We ran GGA-PBEsol on ordered SnS₀.₂₅Se₀.₇₅ (P4/mmm, no. 123) and found that its lowest optical phonon at the zone centre (negative if imaginary) is -39.98 cm⁻¹.
When Sn₆SSe₃Te₂ (P3m1, no. 156) is calculated with GGA-PBEsol, the lowest optical phonon at the zone centre (negative if imaginary) is 19.33 cm⁻¹.
Experiment gives Ga0.8Al0.2N (alloy, P63mc) an electronic permittivity of 4.77 (film, in the basal plane, strained on GaN, infrared reflectance fit). We ran GGA-PBE on ordered Ga₀.₈Al₀.₂N (I-4m2, no. 119) and found that its lowest optical phonon at the zone centre (negative if imaginary) is 126.8 cm⁻¹, its mean electronic relative permittivity is 5.749 and its long-wavelength refractive index (mean over directions) is 2.398.
We ran MACE-MPA-0 (machine-learned potential) on magnesium metasilicate (MgSiO₃) (R32, no. 155) and found that its lowest optical phonon at the zone centre (negative if imaginary) is 203.8 cm⁻¹.